DFT results

According to DD-PBE0 on HSE06 geometries, yttrium at a substitutional site in elemental silicon (Si) (charge 0, spin 1/2, about C1 symmetry, nucleus: Si with 4 Si at 2.35 to 2.36 Å, 5.32 Å from the atom with the most spin) (remark: sensitive to the k-mesh) has a spin-up minus spin-down electron count in the atom's Voronoi cell of 0.025 electrons.